| Compound | Symmetry | System | Method | Remark | Surface formation energy [J m⁻²] |
|---|---|---|---|---|---|
| CsCdTlCl6(11-20) surface | P312, trigonal | 10.2 Å thick layer | r2SCAN+D3(BJ)-ATM | - | 0.23 |
| Rh5Ge2Si | Pbam | (100) surface, 8.1 Å film | r2SCAN+D3(BJ) | - | 2.17 |
| Cs2TlVSe4(100) surface | I-42m, tetragonal | 4.2 Å thick layer | HISS | doubtful: it includes the strain energy of another functional's geometry | 0.19 |
| VMo3(010) surface | Immm, orthorhombic | 10.9 Å thick layer | r²SCAN | - | 3.06 |
| KBr3 | P-1 | (001) surface, 14.0 Å film | WC | doubtful: it includes the strain energy of another functional's geometry | 0.14 |
| GdPt2In(10-10) surface | P63/mmc, hexagonal | 7.9 Å thick layer | HSE06 | doubtful: it includes the strain energy of another functional's geometry | 1.60 |
| BiInS3(001) surface | Pnma, orthorhombic | 19.5 Å thick layer | SG4 | doubtful: it includes the strain energy of another functional's geometry | 0.10 |
| AgCuAl2Se4 | I-42m | (100) surface, 8.4 Å film | HSE06 | - | 0.92 |
| LaYPt2 | Amm2 | (110) surface, 10.2 Å film | WC | doubtful: it includes the strain energy of another functional's geometry | 1.06 |
| AuAg | Pmma | (001) surface, 20.0 Å film | PBEsol | - | 1.03 |
| Mg2HgZn2Se5(11-20) surface | R3m, rhombohedral | 6.2 Å thick layer | PBEsol | - | 0.40 |
| La2CoPtGe4(110) surface | Amm2, orthorhombic | 4.6 Å thick layer | HSE06 | doubtful: it includes the strain energy of another functional's geometry | 1.28 |
| InAlO3 | R3c | (11-20) surface, 7.7 Å film | PBEsol+D3(BJ) | doubtful: it includes the strain energy of another functional's geometry | 1.97 |
| Ti2RuNi2Al5(110) surface | P4/mmm, tetragonal | 6.2 Å thick layer | SevenNet-0 (machine-learned potential) | - | 1.67 |
| Ta5W4Pt(110) surface | P4/mmm, tetragonal | 9.1 Å thick layer | r²SCAN | - | 2.83 |
| Ca2PdCuAl4(010) surface | Amm2, orthorhombic | 8.3 Å thick layer | HSE06 | doubtful: it includes the strain energy of another functional's geometry | 1.24 |
| MoAl | P4/nmm | (100) surface, 6.4 Å film | WC | doubtful: it includes the strain energy of another functional's geometry | 2.81 |
| anticotunnite dicesium sulfide(110) surface | - | 13.5 Å thick layer | r²SCAN | - | 0.21 |
| LaNiSiN | P4/nmm | (100) surface, 3.8 Å film | PBEsol | - | 1.46 |
| YCuSTe | P21/c | (010) surface, 7.4 Å film | HISS+SOC | doubtful: it includes the strain energy of another functional's geometry | 0.82 |
| TaRhP | Pnma | (010) surface, 3.7 Å film | PBEsol | - | 2.37 |
| SrGaP | Pnma | (001) surface, 8.7 Å film | r2SCAN+rVV10 | - | 0.83 |
| CuIn4(001) surface | P4/nbm, tetragonal | 5.8 Å thick layer | r²SCAN | doubtful | 0.45 |
| Ba4PBiO(100) surface | I4mm, tetragonal | 12.8 Å thick layer | r²SCAN | - | 0.58 |
| MgZr2In(100) surface | I4/mmm, tetragonal | 8.7 Å thick layer | r2SCAN+SOC | doubtful: it includes the strain energy of another functional's geometry | 1.45 |
| MgZr2Pt | P4mm | (110) surface, 7.0 Å film | EAM (force field) | - | 1.43 |
| discandium trisulfide(10-10) surface | R-3c, rhombohedral | 3.7 Å thick layer | PET-MAD-S 1.6+D3(BJ) (machine-learned potential) | - | 0.66 |
| CaInClBr2(100) surface | Cmcm, orthorhombic | 8.5 Å thick layer | SOGGA | doubtful: it includes the strain energy of another functional's geometry | 0.28 |
| Ni6SbTe2(100) surface | I4mm, tetragonal | 5.6 Å thick layer | r²SCAN | doubtful: the cells may differ in a second way, such as a distortion that only some of them made, so their differences needn't come from the stated change | 1.11 |
| MoPd2(100) surface | Cmcm, orthorhombic | 12.3 Å thick layer | LDA | doubtful: it includes the strain energy of another functional's geometry | 2.89 |
| MnCo4Al5 | P4/mmm | (110) surface, 8.0 Å film | CHGNet 0.3.0 (machine-learned potential) | - | 1.24 |
| CoSn2 | I4/mcm | (101) surface, 8.2 Å film | MACE-MPA-0 (machine-learned potential) | - | 0.79 |